Simulation summary

| Compound | Space group | System | Method | Remark | Result |
|---|---|---|---|---|---|
| beta-RbCuC2 | - | (110) face, 9.5 Å thick layer | HSE06 | - | average nearest-neighbor distance ⟨dNN⟩ 1.893 Å; z_max − z_min of the slab's atomic positions 6.431 Å; smallest interatomic separation 1.242 Å |
| CoPt | P4/nmm, no. 129 | (001) face, 14.4 Å thick layer | PBEsol | - | average nearest-neighbor distance ⟨dNN⟩ 2.520 Å; z_max − z_min of the slab's atomic positions 12.30 Å; smallest interatomic separation 2.448 Å |
| BaPd2Al5 | Immm, no. 71 | (100) face, 10.4 Å thick layer | r2SCAN | - | average nearest-neighbor distance ⟨dNN⟩ 2.623 Å; z_max − z_min of the slab's atomic positions 8.854 Å; smallest interatomic separation 2.383 Å |
| Ba2MnO4 | I4/mmm, no. 139 | (100) face, 9.8 Å thick layer | r2SCAN | not the ground state | average nearest-neighbor distance ⟨dNN⟩ 2.137 Å; z_max − z_min of the slab's atomic positions 7.963 Å; smallest interatomic separation 1.825 Å |
| HfPt4S4Se6 | C2/m | sheet, 1 layer | r2SCAN+D3(BJ) | - | average nearest-neighbor distance ⟨dNN⟩ 2.474 Å; thickness between the outermost atoms 2.921 Å; length of lattice vector a 3.644 Å; b-axis lattice constant 30.94 Å |
| SnHgS2 | P-3m1, no. 164 | (10-10) face, 12.6 Å thick layer | r2SCAN | - | average nearest-neighbor distance ⟨dNN⟩ 2.710 Å; z_max − z_min of the slab's atomic positions 12.08 Å; smallest interatomic separation 2.452 Å |
| Co3Ag3Cu | R3m, no. 160 | (11-20) face, 4.0 Å thick layer | PBEsol | - | average nearest-neighbor distance ⟨dNN⟩ 2.452 Å; z_max − z_min of the slab's atomic positions 2.882 Å; smallest interatomic separation 2.095 Å |
| MoGeSi | P4/mmm, no. 123 | (110) face, 9.2 Å thick layer | r2SCAN | - | average nearest-neighbor distance ⟨dNN⟩ 2.562 Å; z_max − z_min of the slab's atomic positions 7.120 Å; smallest interatomic separation 2.472 Å |
| La2Rh2Pd | - | (100) slab, ~9 Å thick, indexed on the ordered crystal's axes, outermost La replaced by Pr | PBEsol | - | average nearest-neighbor distance ⟨dNN⟩ 2.686 Å; thickness between the outermost atoms 7.206 Å; separation between a replacement atom and the closest atom in the rest of the thin film 2.683 Å |
| BaLaFeO4 | I4mm | (100) surface, 3.8 Å film | r2SCAN | - | average nearest-neighbor distance ⟨dNN⟩ 2.107 Å; z_max − z_min of the slab's atomic positions 2.924 Å; smallest interatomic separation 1.859 Å |
| CrRu2 | Pnma, no. 62 | (010) face, 4.0 Å thick layer | PBEsol | - | average nearest-neighbor distance ⟨dNN⟩ 2.365 Å; z_max − z_min of the slab's atomic positions 2.185 Å; smallest interatomic separation 2.262 Å |
| PbTe2 | Pa-3, no. 205 | (001) face, 3.8 Å thick layer | r2SCAN | - | average nearest-neighbor distance ⟨dNN⟩ 2.839 Å; z_max − z_min of the slab's atomic positions 0.000 Å; smallest interatomic separation 2.727 Å |
| Yb3AuIn3Ge2 | P-62m | (10-10) surface, 12.6 Å film | r2SCAN | - | average nearest-neighbor distance ⟨dNN⟩ 2.864 Å; z_max − z_min of the slab's atomic positions 11.34 Å; smallest interatomic separation 2.741 Å |
| MnCoSe2 | P-4m2, no. 115 | two-dimensional crystal, 3-layer stack | rVV10 | doubtful | average nearest-neighbor distance ⟨dNN⟩ 2.387 Å; thickness between the outermost atoms 14.10 Å; mean spacing of neighbouring layers 5.583 Å |
| Ti3Sn2N5 | C2/m, no. 12 | (100) face, 15.0 Å thick layer | PBEsol | - | average nearest-neighbor distance ⟨dNN⟩ 2.008 Å; z_max − z_min of the slab's atomic positions 16.37 Å; smallest interatomic separation 1.871 Å |
| BaIrAs2 | Cmcm, no. 63 | (001) face, 11.3 Å thick layer | r2SCAN | - | average nearest-neighbor distance ⟨dNN⟩ 2.689 Å; z_max − z_min of the slab's atomic positions 9.210 Å; smallest interatomic separation 2.406 Å |
| caesium manganese bromide | P6_3/mmc, no. 194 | (10-10) face, 13.1 Å thick layer | HSE06 | not the ground state | average nearest-neighbor distance ⟨dNN⟩ 2.902 Å; z_max − z_min of the slab's atomic positions 11.01 Å; smallest interatomic separation 2.667 Å |
| Mn3Co2 | C2/m, no. 12 | (110) face, 8.8 Å thick layer | PBEsol | doubtful | average nearest-neighbor distance ⟨dNN⟩ 2.305 Å; z_max − z_min of the slab's atomic positions 7.719 Å; smallest interatomic separation 2.229 Å |
| La2Pd2Te | P4/mbm, no. 127 | (100) face, 11.7 Å thick layer | PBEsol | - | average nearest-neighbor distance ⟨dNN⟩ 2.872 Å; z_max − z_min of the slab's atomic positions 10.00 Å; smallest interatomic separation 2.715 Å |
| Y3C2 | R-3m, no. 166 | (11-20) face, 5.4 Å thick layer | r2SCAN | - | average nearest-neighbor distance ⟨dNN⟩ 2.312 Å; z_max − z_min of the slab's atomic positions 3.469 Å; smallest interatomic separation 2.241 Å |
| AgGaOS | P2_1/c, no. 14 | (001) face, 14.6 Å thick layer | PBEsol | - | average nearest-neighbor distance ⟨dNN⟩ 2.063 Å; z_max − z_min of the slab's atomic positions 14.00 Å; smallest interatomic separation 1.742 Å |
| Ta2W9Mo | P-3m1, no. 164 | (10-10) face, 11.6 Å thick layer | r2SCAN | - | average nearest-neighbor distance ⟨dNN⟩ 2.657 Å; z_max − z_min of the slab's atomic positions 10.25 Å; smallest interatomic separation 2.535 Å |
| Ga4BNP4 | Cm, no. 8 | (010) face, 3.6 Å thick layer | HSE06 | - | average nearest-neighbor distance ⟨dNN⟩ 1.969 Å; z_max − z_min of the slab's atomic positions 3.274 Å; smallest interatomic separation 1.423 Å |
| Mg2YNi | Cmcm, no. 63 | (110) face, 11.1 Å thick layer | r2SCAN | - | average nearest-neighbor distance ⟨dNN⟩ 2.659 Å; z_max − z_min of the slab's atomic positions 10.12 Å; smallest interatomic separation 2.556 Å |